[DFT-r2SCAN] BaZrWN₄ [Pna2₁]: net spin moment = 0.00 μ_B/atom
[DFT-r2SCAN] Sr₃Mo₂Al₃ [Cmcm] (remark: the magnetic order is undecided): net spin moment = 0.02 μ_B/atom
[DFT-r2SCAN] Mg₂Rh₂O₅ [Pbam]: net spin moment = 0.00 μ_B/atom
[r2SCAN+U] Zn₂CoF₆ [Cmmm]: net spin moment = 0.00 μ_B/atom
[DFT-r2SCAN] BaLa₂Ga₂As₄ [R3̄m]: net spin moment = 0.00 μ_B/atom
[DFT-r2SCAN] VRu3Si2 [Cmcm] (remark: the magnetic order is undecided): net spin moment = 0.00 μ_B/atom
[r2SCAN+rVV10] Gd₂PdAuSe₅ [P4̄m2] (remark: the magnetic order is undecided): net spin moment = 0.00 μ_B/atom
[r2SCAN+U+rVV10] MnGeTeO6 [P-31c]: net spin moment = 0.00 μ_B/atom
[DFT-r2SCAN] ScNi₅ [P6/mmm]: net spin moment = 0.32 μ_B/atom
[DFT-r2SCAN] K4TiO4 [P-421c]: net spin moment = 0.00 μ_B/atom
[r2SCAN+U] La7Mo7O30 [R-3] (remark: the magnetic order is undecided): net spin moment = 0.07 μ_B/atom
[DFT-r2SCAN] RuSiO4 [C2/m]: net spin moment = 0.00 μ_B/atom
[r2SCAN+rVV10] Sc₃Si₄Bi₃ [P6₃/mmc]: net spin moment = 0.00 μ_B/atom
[r2SCAN+U] NiIn₂SnO₆ [R3]: net spin moment = 0.00 μ_B/atom
[DFT-r2SCAN] Ba₃Zn₃Bi₄ [Cm]: net spin moment = 0.00 μ_B/atom
[r2SCAN+rVV10] ordered GeSe₀.₈S₀.₂ [Cmc2₁]: net spin moment = 0.00 μ_B/atom
[r2SCAN+rVV10] Cr2Bi3 [P21/c]: net spin moment = 0.01 μ_B/atom
[r2SCAN+rVV10] Mn₇As₃ [P4/nmm]: net spin moment = 0.31 μ_B/atom
[DFT-r2SCAN] KTl2ScF6 [Fm-3m]: net spin moment = 0.00 μ_B/atom
[DFT-r2SCAN] RhSbTe [P2₁3]: net spin moment = 0.00 μ_B/atom
[r2SCAN+rVV10] Ti4Te5 [P63/mmc]: net spin moment = 0.00 μ_B/atom
[DFT-r2SCAN] CsNa₂YBi₂ [Pmmn]: net spin moment = 0.00 μ_B/atom
[DFT-r2SCAN] ordered Sc₀.₆In₀.₄N [P3̄m1]: net spin moment = 0.00 μ_B/atom
[r2SCAN+rVV10] BiSnGeO5 [P21]: net spin moment = 0.00 μ_B/atom
[r2SCAN+rVV10] La2MgSnTe6 [P21/m]: net spin moment = 0.00 μ_B/atom
[r2SCAN+rVV10] Zr2AlSb2 [Cmce]: net spin moment = 0.00 μ_B/atom
[r2SCAN+rVV10] ScNbOSe₃ [Pnma]: net spin moment = 0.00 μ_B/atom
[DFT-r2SCAN] AlN [R-3m]: net spin moment = 0.00 μ_B/atom
[DFT-r2SCAN] Ba₄Mn₂TaSbO₁₁F [Cm]: net spin moment = 0.00 μ_B/atom
[r2SCAN+rVV10] Sc₃InSe₆ [P3m1]: net spin moment = 0.00 μ_B/atom
[DFT-r2SCAN] Ti₂V₄CoGa₃ [R3̄m]: net spin moment = 0.00 μ_B/atom
[DFT-r2SCAN] FeGaB [Pmmm] (remark: the magnetic order is undecided): net spin moment = 0.20 μ_B/atom